DFT results

compound, system, theory, remark, "Zn 1s binding energy shift in the initial-state approximation, relative to the Zn mean in the pristine film [eV]", "Zn 1s binding energy shift without final-state effects, relative to the same atom in the absence of the defect [eV]"
amorphous InGaZnO4 quenched at 3 K/ps, "Zn atom (bonded to 4 O; 2.96 Å from the defect) at an O vacancy holding one H (charge +1; as H on metal; the missing O was bonded to 3 Ga; nearest metals Ga at 1.6 Å, Ga at 2.1 Å, Ga at 2.7 Å, Ga at 2.8 Å and In at 3.3 Å)", DFT-r2SCAN, "not checked against measurements; a learned potential made the glass; includes a lasting rearrangement of the glass; without the cell's charged background, about 0.2 eV higher per unit of positive charge; with the core hole its sign may differ", -0.26, -0.08